Simulation summary

tetragonal BiOI / r2SCAN+rVV10 / E_form: -1.10 eV per atom
Pr4Sc3Rh5O18 in P21 / DFT-r2SCAN (remark: without LO-TO splitting) / ω_max(Γ): 703 1/cm